DFT (r2SCAN) gives Zr4Cr in I4/m a magnitude of the Cr quadrupole coupling constant of 1.54 MHz and a maximum chromium nuclear quadrupole resonance (NQR) frequency of 0.859 MHz.
r2SCAN+SOC predicts that Ba3SiI2 in Fddd has a spin splitting of the valence band of 0.00 meV, a valence-band spin-splitting coefficient α of 0.00 eV Å, a SOC-induced conduction-band spin splitting of 0.00 meV and a conduction-band spin-splitting coefficient α of 0.00 eV Å.
DFT (r2SCAN) gives Y2HfIr4Si3 in P-4m2 an avg. Im ε_inter for λ from 800 to 2500 nm of 25.
hybrid DFT (HSE06) gives UHf3N4 in R-3m a calculated energy band gap of 0.00 eV.